Calculated properties

| Formula | System | Theory | Remark | Ga 1s BE shift (initial state only) vs. mean Ga BE of the defect-free film [eV] | ΔE_B(Ga 1s, initial state) with respect to the same site in the defect-free cell [eV] |
|---|---|---|---|---|---|
| amorphous InGaZnO4 (cooled at 3 K/ps) | Ga atom (bonded to 4 O; 3.61 Å from the defect) at interstitial H (charge -1; as H on metal; nearest metals Zn at 1.7 Å, In at 1.8 Å, In at 2.8 Å, Ga at 3.3 Å and Zn at 3.5 Å) | DFT (r2SCAN) | not checked against measurements; a learned potential made the glass; usually not the lowest form at this charge; without the cell's charged background, about 0.2 eV higher per unit of positive charge; with the core hole its sign may differ | -0.13 | -0.01 |